[r²SCAN with half a core hole] a-InGaZnO4 (low density, 4.75 g/cc), O atom (neighbours Ga at 1.83 Å (which has 4 O), Zn at 1.98 Å (4 O), In at 2.09 Å (5 O)), pristine structure from quench run 7, 1 eV line broadening, absolute energy scale set by the measured peak of ZnO (remark: not checked against measurements; a learned potential made the glass): peak cross-section of the O K-edge absorption (1st of 4 peaks) = 1.07 Mb, peak cross-section of the O K-edge absorption (2nd of 4 peaks) = 0.86 Mb, peak cross-section of the O K-edge absorption (3rd of 4 peaks) = 0.73 Mb, peak cross-section of the O K-edge absorption (4th of 4 peaks) = 0.49 Mb